Computed values

At the r2SCAN+rVV10 level, the (001) surface of YBiTe (Pnma) shows an ionization potential of 4.41 eV.
At the r2SCAN level, a (11-20)-oriented SrZn7O8 surface (P3m1) shows an ionization potential of 5.27 eV.
According to r2SCAN, a (100)-oriented FeNbTe3 surface (P21/m) has an ionization potential of 4.86 eV.
According to r2SCAN+rVV10, a (11-20)-oriented Zn3MnS4 surface (P3m1) has an ionization potential of 6.06 eV.
According to r2SCAN+rVV10, the (111) surface of Rb2HgAsI6 (Fm-3m) has an ionization potential of 5.73 eV.
At the r2SCAN+rVV10 level, a (100)-oriented As2SeS2 surface (P21/c) shows an ionization potential of 5.73 eV.
At the r2SCAN+U level, a (111)-oriented Cs3MoF6 surface (Fm-3m) shows an ionization potential of 3.02 eV.
At the r2SCAN+rVV10 level, a (010)-oriented ZnTiNb2O8 surface (C2/c) shows an ionization potential of 7.55 eV.
At the r2SCAN+rVV10 level, a (0001)-oriented Na3NdBr6 surface (R-3) (remark: 4f levels left out) shows an ionization potential of 6.44 eV.
At the r2SCAN level, a (010)-oriented SrNb2O6 surface (Pbcn) shows an ionization potential of 7.38 eV.
At the r2SCAN level, a (100)-oriented Ba2P2Se6 surface (P21/c) shows an ionization potential of 5.49 eV.
At the r2SCAN level, a (100)-oriented cubic ScN surface shows an ionization potential of 3.69 eV.
According to r2SCAN, a (100) slab of chernovite-(Y) (YAsO4) has an ionization potential of 7.78 eV.
According to r2SCAN+U, a (100)-oriented olivine-type CaMnGeO4 surface has an ionization potential of 2.78 eV.
According to r2SCAN, a (10-10)-oriented ordered Ge0.25Si0.75O2 surface (P3221) has an ionization potential of 8.05 eV.
At the r2SCAN level, a (010)-oriented ordered In0.25Ga0.75N surface (Cm) shows an ionization potential of 5.70 eV.